Calculated properties

1. O vacancy capturing one H in amorphous In-Ge-O (In:Ge = 5:1), defect charge -1, H bridging Ge and In at 1.65 and 2.01 Å respectively, H to nearest O 2.34 Å: r2SCAN (remark: a learned potential made the glass; this method's wavenumbers just missed their lab check) highest H vibrational frequency in the harmonic approximation 1652 cm-1, Bader charge on H -0.44 e